{"compound": "ordered Mo₁.₅W₁.₅Pt", "space_group": "R32", "method": "AM05", "formation energy [eV atom⁻¹]": -0.1}
{"compound": "Ba-Cu-Ga-Sn compound BaCuGaSn₂", "space_group": "I4mm", "method": "optB86b-vdW", "formation energy [eV atom⁻¹]": -0.5}
{"compound": "NiCuIn", "space_group": "Imma", "method": "r2SCAN+rVV10", "formation energy [eV atom⁻¹]": 0.0}
{"compound": "ordered YNiGe₀.₅Si₀.₅", "space_group": "P6̄m2", "method": "revTPSS", "remark": "doubtful: it includes the strain energy of another functional's geometry", "formation energy [eV atom⁻¹]": -0.8}
{"compound": "TaNi3", "space_group": "Pm-3m", "method": "DFT (PBEsol)", "formation energy [eV atom⁻¹]": -0.2}
{"compound": "Ti-Nb-W-Al compound Ti₄NbWAl₆", "space_group": "C2/m", "method": "DFT (r2SCAN)", "formation energy [eV atom⁻¹]": -0.4}
{"compound": "rubidium potassium palladium carbide RbKPdC₂", "space_group": "P3m1", "method": "hybrid DFT (HSE06)", "formation energy [eV atom⁻¹]": -0.1}
{"compound": "niobium oxide Nb₂O₅", "space_group": "Pmmn", "method": "r2SCAN+rVV10", "remark": "doubtful: it includes the strain energy of another functional's geometry", "formation energy [eV atom⁻¹]": -3.0, "expt.": "Nb2O5 (phase not stated): formation enthalpy -462.96 kcal/mol (298 K)"}
{"compound": "TiZrSnS₂Se₄", "space_group": "Cm", "method": "HSE06+D3(BJ)", "remark": "doubtful: it includes the strain energy of another functional's geometry", "formation energy [eV atom⁻¹]": -1.1}
{"compound": "RhPd2In3", "space_group": "P4/mmm", "method": "hybrid DFT (HSE06)", "formation energy [eV atom⁻¹]": -0.7}
{"compound": "titanium iron boride Ti₂FeB₆", "space_group": "R3̄m", "method": "DFT-LDA", "remark": "doubtful: it includes the strain energy of another functional's geometry", "formation energy [eV atom⁻¹]": -0.7}
{"compound": "ordered P₂Se₀.₂₅S₀.₇₅", "space_group": "P1", "method": "r2SCAN+D4+SOC", "remark": "doubtful: it includes the strain energy of another functional's geometry", "formation energy [eV atom⁻¹]": -0.1}
{"compound": "InAlB2Sb2P2", "space_group": "Pmm2", "method": "GAM", "formation energy [eV atom⁻¹]": 0.4}
{"compound": "In₃PSb₂", "space_group": "P3m1", "method": "LAK", "remark": "doubtful: it includes the strain energy of another functional's geometry", "formation energy [eV atom⁻¹]": -0.3}
{"compound": "palladium aluminum fluoride PdAlF₆", "space_group": "C2/m", "method": "vdW-DF3-opt2", "formation energy [eV atom⁻¹]": -2.3}
{"compound": "Ta10CoIr", "space_group": "C2/m", "method": "DFT (r2SCAN)", "formation energy [eV atom⁻¹]": -0.2}